First-principles data

- clean AlN(11-20) surface, reaction B(C2H5)3(g) → B(C2H5)2* + C2H5* (dissociative adsorption; B(C2H5)2 goes to the N atom and C2H5 to the Al atom) at two bonded surface atoms (bare Al and bare N), in-plane supercell area of 1.07 nm²: transition-state theory on rev-vdW-DF2//r²SCAN+rVV10 (remark: r2SCAN+rVV10 missed its lab check on barriers) log10 k for the surface reaction of the adsorbed reactant (k in s⁻¹, 1100 °C) 11.4, log10 k for the surface reaction of the adsorbed reactant (k in s⁻¹, 1350 °C) 11.7, log10 k for the surface reaction of the adsorbed reactant (k in s⁻¹, 1600 °C) 11.9
- Ru (space group Fm-3m), (111) biaxial tension, equal in-plane strains, zero out-of-plane normal stress: r²SCAN (remark: run without spin, though a magnetic state lies lower at the highest stress; past the first instability in r2SCAN) interatomic distance of the Ru-Ru neighbours stretched most by the load at 15% biaxial strain 3.078 Å, interatomic distance of the Ru-Ru neighbours stretched most by the load at 16% biaxial strain 3.104 Å
- amorphous In-Ga-Zn-O (In:Ga:Zn = 2:3:1), O atom (bonded to 2 In and 1 Ga; 2.82 Å from the defect) at an O vacancy holding one H (charge -1; as H on metal; the missing O was bonded to 2 In, 1 Ga and 1 Zn; nearest metals In at 1.7 Å, Zn at 2.2 Å, Ga at 2.3 Å, In at 3.1 Å and Ga at 3.4 Å): r²SCAN (remark: such values missed their lab check; a learned potential made the glass; it may ionize in a larger cell; metals trap two of the electrons, and in HSE06 such forms are almost never as stable as charge +1; the sign means little, as η is near 1) ¹⁷O quadrupole coupling constant (C_Q) 4.93 MHz, electric-field-gradient (EFG) asymmetry η 0.95
- amorphous In-Ga-Zn oxide (In:Ga:Zn = 1:2:1), Ga atom (neighbours O at 1.93, 1.94, 1.95 and 2.14 Å; H at 1.59 Å; nearest metal Zn at 2.88 Å; 1.59 Å from the defect) at an O vacancy holding one H (charge -1; as H on metal; the missing O was bonded to 1 In, 1 Ga and 1 Zn; nearest metals In at 1.6 Å, Zn at 1.9 Å, Ga at 2.1 Å, Ga at 3.1 Å and Ga at 3.3 Å): HSE06 ΔSCF on r²SCAN geometries (remark: not checked against measurements; a learned potential made the glass; it may ionize in a larger cell; metals trap two of the electrons, and in HSE06 such forms are almost never as stable as charge +1; includes a lasting rearrangement of the glass; without the cell's charged background, about 0.2 eV higher per unit of positive charge) Ga 2p binding energy relative to the average for gallium in the defect-free film 0.01 eV